DFT results

amorphous Al2O3 with 7.2×10¹⁴ OH/cm², reaction O-H* + Ru(EtCp)2 → O-Ru(EtCp)* + EtCpH (Ru(EtCp)2 = bis(ethylcyclopentadienyl)ruthenium) at a full inhibitor layer of (dimethylamino)trimethylsilane (bound by SiMe3(NMe2) + H* → SiC3H9* + C2H7N; 2.7 per nm²), 1.11 nm² cell, gas at 10 Pa by transition-state theory on ωB97M-V//r²SCAN+rVV10 (remark: not checked against measurements; a higher saddle may lie on the way; from a constrained structure, not a true saddle; one patch of a glass that a learned potential made; the slab has a lower form; with estimated vibrations) => Arrhenius E_a of the reaction from the adsorbed state at 250 °C 3.53 eV, log10 of the first-order rate constant for reaction of the adsorbed species, in s⁻¹, at 250 °C -22.2, log10 γ (γ = reaction probability per collision) at 250 °C -33.0
atomic chlorine adsorbed as a layer on Ni/Si-terminated NiSi(111), 1.16 nm² cell by rev-vdW-DF2 (remark: the surface itself rearranges; may be far too high, as forms that rebuild the surface were set aside) => WF at 12.1 per nm² 5.85 eV, mean net charge per adsorbate from Bader analysis, coverage 12.1 per nm² -0.64 e
a-In-Zn-O (cation ratio In:Zn = 2:1), Zn atom (neighbours O at 1.97, 1.97, 1.98, 2.17 and 2.27 Å; nearest metal Zn at 2.99 Å; 2.39 Å from the defect) at interstitial H (charge 0; as H on metal; nearest metals Zn at 1.7 Å, Zn at 2.4 Å, In at 2.8 Å, In at 3.1 Å and Zn at 3.2 Å) by HSE06 on r²SCAN geometries (remark: a learned potential made the glass; the structure isn't a minimum in HSE06; this form is never the stable one in HSE06) => N_s↑ − N_s↓ in the atom's PAW sphere -0.003 electrons, p-orbital spin population in the atom's PAW sphere -0.003 electrons, spin-up minus spin-down d occupation in the atom's PAW sphere 0.003 electrons
amorphous SiO2 with 4.1 Si-CH3 groups/nm², C atom (in C2H4O; bonded to 3 H and C) of reacted MeCHO (turned into C3H7O (with CH3 from the slab, on Si)), coverage 0.69 per nm² by HSE06 ΔSCF on r²SCAN+rVV10 geometries (remark: its lab check passed, but had no case like this; one small patch, and a learned potential made the glass; other products may be lower) => C 1s core-level binding energy (CLBE, from the surface's pre-adsorption vacuum level, aligned to one measured peak) 289.61 eV
a-InGaZnO (In:Ga:Zn = 1:2:1), O atom (bonded to 1 In and 2 Ga; 3.71 Å from the defect) at an O vacancy holding one H (charge -1; as H on metal; the missing O was bonded to 1 In and 2 Ga; nearest metals Ga at 1.9 Å, In at 2.5 Å, Ga at 2.7 Å, In at 3.0 Å and In at 3.6 Å) by HSE06 on r²SCAN geometries (remark: such values missed their lab check; a learned potential made the glass; metals trap two of the electrons, and in HSE06 such forms are almost never as stable as charge +1; includes a lasting rearrangement of the glass) => ¹⁷O QCC (C_Q) 5.27 MHz
Al(CH3CH(CH2)CH3)3I adsorbed on Al-terminated θ-CuAl2(001) by optB88-vdW//rev-vdW-DF2 (remark: the same calculation in rev-vdW-DF2 missed its lab check) => formation energy w.r.t. Al(s) + CH4(g) + HI(g) + H2(g) 4.32 eV
dissociative ionization of gas-phase MoF2 by electron impact to give MoF⁺ + F + 2e⁻ by CCSD(T)//ωB97X-D3(BJ) (remark: not checked against measurements) => thermochemical threshold E_th(0 K) 13.27 eV
Co(0001), with a full layer of H in fcc hollows, (dimethylamino)trimethylsilane adsorbed, 0.84 nm² cell by r²SCAN+rVV10 => d(H_ads–Co_surf), shortest 2.96 Å, q_Bader of the adsorbed molecule 0.02 e